## molybdenum disilicide [I4/mmm, No. 139], C11b phase, under uniaxial compressive stress along [110]
DFT (r2SCAN) results
remark: not checked against measurements; approximate; only a few wavevectors were tested
true stress at the onset of the first instability (soft phonon mode): 84.7 GPa
critical engineering compressive strain ε_c for the first lattice instability: 14.3 %

## otherwise H-covered Si(001)-2×1, reaction GeCl4(g) → GeCl3* + Cl* (dissociative adsorption; GeCl3 goes to the Ge atom and Cl to the Si atom) at the two atoms of one dimer (bare Si and bare Ge), 2.36 nm² cell
transition-state theory on HSE06-D3(BJ)//r2SCAN+rVV10 with a ωB97M-V cluster correction results
remark: r2SCAN+rVV10 missed its lab check on barriers
decadic logarithm of the rate per available site in 1/s, from the gas phase over the barrier, at 1 Torr and 400 °C: 3.9
decadic logarithm of the rate per available site in 1/s, from the gas phase over the barrier, at 1 Torr and 600 °C: 3.4
decadic logarithm of the rate per available site in 1/s, from the gas phase over the barrier, at 1 Torr and 800 °C: 3.2
decadic logarithm of the rate per available site in 1/s, from the gas phase over the barrier, at 1 Torr and 1000 °C: 3.1
log10 of the rate constant in s⁻¹ from the adsorbed state at 400 °C: 10.9
log10 of the rate constant in s⁻¹ from the adsorbed state at 600 °C: 11.2

## otherwise clean Ge(001)-2×1 having one B atom as dimer partner of the first atom, reaction H* + H* → H2(g) (recombinative desorption) at neighbouring atoms of two dimers in one row (Ge-H and Ge-H), 2.56 nm² supercell
transition-state theory on HSE06-D3(BJ)//r2SCAN+rVV10 results
remark: r2SCAN+rVV10 missed its lab check on barriers
log10 of the rate constant in s⁻¹ at 300 °C: -0.8
log10 of the rate constant in s⁻¹ at 400 °C: 1.3
log10 of the rate constant in s⁻¹ at 500 °C: 2.9

## copper [Fm-3m, No. 225], unsupported (100) film with a thickness of 5.01 nm, made, 28 monolayers
DFT (r2SCAN) results
electronic density of states at the Fermi energy, N(E_F): 0.285 states/(eV atom)

## surface step CH2CC* + O* → CHCC* + OH* on the (321) face of molybdenum
r2SCAN+rVV10//rev-vdW-DF2 results
remark: not checked against measurements
surface reaction energy ΔE, each adsorbate in its own cell: 0.22 eV

## Si3N4/Al0.25Ga0.75N stack with interfaces on the polar Al0.25Ga0.75N faces, Si atom (bonded to 3 N at 1.86 to 2.04 Å; 0.0 Å from the defect's centre; 1.0 Å into the amorphous Si3N4 from the interface at the N face (000-1) of Al0.25Ga0.75N) at a Si dangling bond (backed by three N) (charge -1; 1.0 Å into the amorphous Si3N4 from the interface at the N face (000-1) of Al0.25Ga0.75N) in a stack
PBEsol ΔSCF on HSE06 geometries results
remark: atoms' shifts narrowly missed their lab check; one small model of the interface; the frozen core made Si's shifts 12% too large in test molecules
silicon 2p binding energy minus its average over the interior of the amorphous Si3N4 lacking the defect: -1.69 eV
initial-state contribution to the Si 2p core-level shift relative to the mean line position inside defect-free amorphous Si3N4: -1.35 eV
core-hole relaxation contribution to the Si 2p chemical shift vs. the defect-free a-Si3N4 interior average: -0.34 eV

## neutral Ag atom interacting with a neutral Lu atom in vacuum, lowest state found, head-on (180° c.m. scattering), c.m. energies
scalar-relativistic LDA results
remark: not checked against measurements
minimum interatomic separation R_min in a collision at 1000 eV: 0.717 Å
minimum interatomic separation R_min in a collision at 3000 eV: 0.529 Å

## Mo(CO)5 adsorbed on Mo/N-terminated β-Mo2N(001)
RPBE//rev-vdW-DF2 results
remark: the same calculation in rev-vdW-DF2 missed its lab check
energy of formation from Mo(s), CH4(g), H2O(g) and H2(g): 8.17 eV

## CF3COOH on an initially clean (110) surface of RuAl, molecular adsorption, coverage 1.00 nm⁻²
rev-vdW-DF2 results
remark: the same calculation in r2SCAN+rVV10 missed its lab check
energy of adsorption, negative when adsorption is favorable: -1.19 eV

## the reaction CH3CHC* → CH2CHC* + H* on Si-terminated ZrSi2(021) (axes c < a < b)
harmonic transition-state theory on rev-vdW-DF2 results
remark: this method missed its lab check on barriers
log10 of the forward rate constant in s⁻¹ at 200 °C: 2.9
log10 of the forward rate constant in s⁻¹ at 300 °C: 4.5
log10 of the forward rate constant in s⁻¹ at 400 °C: 5.7
log10 of the reverse rate constant in s⁻¹ at 300 °C, per site at unit coverages: 1.2

## wz-Al0.75Sc0.25N with a cation-site La concentration of 8.33%, (0001) film, -1% biaxial strain, one Al32Sc12La4N48 SQS, single-domain
DFT (LDA) results
remark: not checked against measurements
second-order elastic constant C11: 273 GPa
second-order elastic constant C12: 154 GPa
second-order elastic constant C13: 124 GPa
second-order elastic constant C33: 236 GPa
second-order elastic constant C44: 74 GPa

## amorphous In-Ga-Zn oxide (In:Ga:Zn = 1:1:4), Zn atom (with a share of the trapped electrons; neighbours O at 1.97, 2.02 and 2.14 Å; nearest metal Zn at 2.55 Å; 1.67 Å from the defect) at an O vacancy (charge 0; the missing O was bonded to 4 Zn; nearest metals Zn at 1.7 Å, Zn at 1.9 Å, Zn at 1.9 Å, Zn at 3.0 Å and In at 3.4 Å)
DFT (r2SCAN) results
remark: not checked against measurements; a learned potential made the glass; with the core hole its sign may differ
initial-state Zn 1s core-level shift (CLS) from the mean Zn binding energy in the defect-free film: 0.74 eV
initial-state zinc 1s core-electron binding energy minus that of the same atom without the defect: 0.62 eV

## Ti on Zr's site in a stack of orthorhombic Hf0.5Zr0.5O2 between TiN(111) electrodes, 2.8 Å from the electrode's outer plane at interface 1, at a site bonded to 6 O, 6.3×10¹³ per cm²
DFT (r2SCAN) results
remark: one site in one model; includes another atom's leaving its site; far spins add noise; not checked against measurements
formation energy at the electrode's Fermi level (against hcp Ti and hcp Zr): 0.49 eV

## wurtzite zinc(II) oxide, Fe substitutional on Zn (FeZn), charge state +1, 5 unpaired electrons, free-carrier scattering neglected, defect concentration 1 × 10²⁰ cm⁻³, directionally averaged
r2SCAN + T-matrix and Boltzmann transport results
remark: this method missed its lab check on dopants that give free carriers; the defect's scattering is probably a little low; leaves out scattering by the defect's spin or reorientation
lattice thermal conductivity κ_L at 200 K: 73.7 W/(m·K)
lattice thermal conductivity κ_L at 400 K: 31.3 W/(m·K)
lattice thermal conductivity κ_L at 600 K: 19.0 W/(m·K)

## gas-phase ion-pair formation e⁻ + Ta(SiMe3)F4 → Ta(SiMe3)F3⁺ + F⁻ + e⁻
r2SCAN-D4//ωB97X-D3(BJ) results
remark: not checked against measurements
E_th (thermochemical, 0 K): 9.42 eV

## pyridine adsorbed on bare β-Si3N4(0001), molecular adsorption, coverage 0.67 nm⁻²
RPA@PBEsol//r2SCAN+rVV10 results
remark: not checked against measurements; the surface is metastable, as it has a lower form
energy of adsorption, negative when adsorption is favorable: -4.91 eV

## Al(CH3)2Cl_ads on rhodium (111)
RPBE//rev-vdW-DF2 results
remark: the same calculation in rev-vdW-DF2 missed its lab check; some starts fell apart, so it may be short-lived
E_ad (negative = bound): -0.66 eV
energy of formation from Al(s), CH4(g), HCl(g) and H2(g): -0.41 eV

## hydroxylated monoclinic ZrO2(-111), with 4.5 bridging OH per nm², reaction Mo(PhEt)2 → Mo(PhEt)* + PhEt (Mo(PhEt)2 = bis(ethylbenzene)molybdenum), 1.33 nm² cell, gas at 10 Pa
transition-state theory on r2SCAN+rVV10 results
remark: this method missed its lab check on sticking probabilities; a higher saddle may lie on the way; a lower path may exist; an upper limit
log10 of the net rate per site in s⁻¹ at 150 °C, ignoring competing reactions: -8.9
log10 of the net rate per site in s⁻¹ at 250 °C, ignoring competing reactions: -7.4
log10 of the net rate per site in s⁻¹ at 350 °C, ignoring competing reactions: -6.4
log10 of the net rate per site in s⁻¹ at 450 °C, ignoring competing reactions: -5.6

## clean AlN(10-10), etch step CH3F(g) → CH3 (on 1 N) + F (on 1 Al) (CH3F breaking its C-F bond), cell area 0.93 nm²
transition-state theory on rev-vdW-DF2//r2SCAN+rVV10 results
remark: not checked against measurements
log base 10 of the number of barrier crossings per second per open site from the gas at 250 °C and 1 Torr: 3.1
log base 10 of the number of barrier crossings per second per open site from the gas at 600 °C and 1 Torr: 3.2
log10 of the rate constant in s⁻¹ for reaction from the adsorbed state at 25 °C: 0.3
log10 of the rate constant in s⁻¹ for reaction from the adsorbed state at 250 °C: 5.6
log10 of the rate constant in s⁻¹ for reaction from the adsorbed state at 600 °C: 8.5

## amorphous InGaZnO_x (In/Ga/Zn molar ratio 4/2/3), O atom (bonded to 4 In; 2.70 Å from the defect) at an O vacancy holding one H (charge +1; as H on metal; the missing O was bonded to 3 In and 1 Zn; nearest metals In at 2.1 Å, In at 2.3 Å, Zn at 2.4 Å, In at 2.7 Å and Zn at 3.1 Å)
HSE06 on r2SCAN geometries results
remark: such values missed their lab check; a learned potential made the glass
¹⁷O quadrupolar coupling constant C_Q: -4.00 MHz

## the reactant complex of the gas-phase silylation AlF3 + SiH4 → Al(SiH3)F2 + HF, singlet
r2SCAN-D4//ωB97X-D3(BJ) results
remark: not checked against measurements
enthalpy at 298 K with respect to the infinitely separated reactants: -36.1 kJ/mol

## cobalt disilicide [Fm-3m, No. 225], fluorite phase, relaxed tensile test along [111], constant confining pressure of 8 GPa, σ and ε referenced to the hydrostatically compressed crystal
RPBE results
tensile Cauchy stress σ at a strain of 10%: 12.3 GPa
tensile Cauchy stress σ at a strain of 12.5%: 16.6 GPa
tensile Cauchy stress σ at a strain of 15%: 21.2 GPa
tensile Cauchy stress σ at a strain of 17.5%: 25.3 GPa
tensile Cauchy stress σ at a strain of 20%: 28.7 GPa
tensile Cauchy stress σ at a strain of 22.5%: 31.4 GPa

## β-gallium(III) oxide, oxygen divacancy (VO–VO), net charge 0, at the O lattice position having 3 Ga atoms 1.84 to 1.94 Å away
DFT (r2SCAN) results
remark: such values missed their lab check, which had only other elements
initial-state contribution to the Ga 2p XPS binding-energy shift from the pristine crystal, averaged over 4 atoms 2.2 Å from the defect centre: 0.14 eV
initial-state contribution to the Ga 2p XPS binding-energy shift from the pristine crystal, averaged over 2 atoms 2.5 Å from the defect centre: 0.38 eV

## HMe-amd adsorbed on Ir(111), HMe-amd: N,N'-dimethylacetamidine
optB88-vdW//rev-vdW-DF2 results
remark: the same calculation in rev-vdW-DF2 missed its lab check on binding energies
ΔG_ads (harmonic approximation, 200 °C, 10 Pa): -0.55 eV
ΔG_ads (harmonic approximation, 300 °C, 10 Pa): -0.22 eV
ΔG_ads (harmonic approximation, 400 °C, 10 Pa): 0.11 eV

## 5-layer stack of InSe in AbbA BccB AbbA BccB AbbA stacking, bottom-up stacking notation, uppercase anions
optB86b-vdW results
remark: not checked against measurements
ΔV (electrostatic potential averaged over atomic sites, layer 2 − layer 1, counted from the bottom): 9.9 mV
ΔV (electrostatic potential averaged over atomic sites, layer 3 − layer 2, counted from the bottom): 13.5 mV
ΔV (electrostatic potential averaged over atomic sites, layer 4 − layer 3, counted from the bottom): -13.5 mV
ΔV (electrostatic potential averaged over atomic sites, layer 5 − layer 4, counted from the bottom): -9.9 mV

## amorphous InGaZnO_x (In/Ga/Zn molar ratio 1/1/2), Zn atom (neighbours O at 1.94, 1.96, 2.01 and 2.17 Å; H at 1.83 Å; nearest metal Zn at 2.67 Å; 1.83 Å from the defect) at interstitial H (charge 0; as H on metal; nearest metals Zn at 1.8 Å, Zn at 1.8 Å, Ga at 2.5 Å, Zn at 2.9 Å and Zn at 3.0 Å)
DFT (r2SCAN) results
remark: a learned potential made the glass; the structure isn't a minimum in HSE06; the isotropic part lacks core polarization; this form is never the stable one in HSE06
isotropic value of the ⁶⁷Zn hyperfine A tensor: -53.4 MHz
⁶⁷Zn hyperfine tensor eigenvalue closest to zero: -40.3 MHz
principal ⁶⁷Zn HFCC (middle in magnitude): -53.4 MHz
largest-magnitude principal value of the ⁶⁷Zn hyperfine tensor: -66.4 MHz

## (001) surface of SnF4, reaction Sn* + 4 F* + Si(CH3)3(OCH3)(g) → Sn vacancy + SnF3(OCH3)(g) + SiF(CH3)3(g) at a top Sn atom (originally bonded to 6 F), 1.65 nm² supercell
ωB97M-V//r2SCAN+rVV10 results
remark: r2SCAN+rVV10 missed its lab check on which materials etch
ΔE_rxn per atom removed (overall reaction): 3.99 eV

## Si dangling bond (backed by two Si and one O) with P in place of the Si near the interface of HfO2/SiO2 on Si(001), in the silicon layer, 0.5 Å away from interface 4 with SiO2, bottom (001) face
DFT (r2SCAN) results
remark: one site in one model; not checked against measurements
passivation reaction energy (negative if exothermic) exchanging atoms with black P and Si (Fermi level at mid-gap of Si): -0.33 eV

## fluorinated bixbyite In2O3(111) at 3.4 bridging F per square nanometre, following replacement of 1.1 O per square nanometre by 2 F apiece, removal of one surface atom as InF3(g), 1.78 nm² supercell
r2SCAN+rVV10 results
remark: not checked against measurements; an upper bound
ΔE_removal at the most favorable site found, with any ligands drawn from the surface: 6.13 eV

## Mo adatom on free-standing graphene with a divacancy having 4 edge C atoms substituted by N
RPBE on r2SCAN+rVV10 geometries results
remark: the same calculation in r2SCAN+rVV10 missed its lab check
E_sheet + E_free atom − E_sheet+atom at the most stable site: 5.28 eV
penetration transition-state energy vs. free atom: -4.69 eV
most favourable site energy, adatom on the perfect sheet taken as zero: -5.46 eV
energy at the top of the pass-through path measured from the adatom state on the pristine monolayer: -4.87 eV

## amorphous In-Zn mixed oxide with a molar In-to-Zn ratio of 1:3, Zn atom (bonded to 4 O and 1 H; to 5 O without the defect; 1.86 Å from the defect) at interstitial H (charge -1; as H on metal; nearest metals Zn at 1.6 Å, Zn at 1.9 Å, In at 2.9 Å, Zn at 3.0 Å and Zn at 3.0 Å)
HSE06 on r2SCAN geometries results
remark: such values missed their lab check; a learned potential made the glass; usually not the lowest form at this charge
nuclear quadrupole coupling constant C_Q of ⁶⁷Zn: -4.0 MHz

## bare Ru(0001), bis(ethylcyclopentadienyl)ruthenium adsorbed on a full inhibitor layer of 2,2,6,6-tetramethyl-3,5-heptanedione (enol) (bound by Hthd → C11H19O2* + ½ H2; 1.9 per nm²), less one molecule per cell,, 1.57 nm² cell
transition-state theory on optB88-vdW//r2SCAN+rVV10 results
remark: not checked against measurements; the inhibitors move aside, over an unknown barrier; with estimated vibrations
Arrhenius activation energy of molecular desorption at 250 °C: 1.50 eV
log10 k_des (k_des in s⁻¹) for desorption of the intact molecule at 150 °C: 0.5
log10 k_des (k_des in s⁻¹) for desorption of the intact molecule at 250 °C: 4.0
log10 k_des (k_des in s⁻¹) for desorption of the intact molecule at 350 °C: 6.3